DFT results

- hydroxylated α-Al2O3(0001), with 15.3 bridging OH per nm², C atom (in a molecule with no bond to the surface; bonded to O and 3 C; one of 4 alike) of intact adsorbed Hf(OtBu)4, coverage 0.73 per nm²: HSE06 ΔSCF on r2SCAN+rVV10 geometries (remark: its lab check passed, but had no case like this) core-level C 1s binding energy (from the vacuum level of the adsorbate-free surface, calibrated to one measured line) 291.20 eV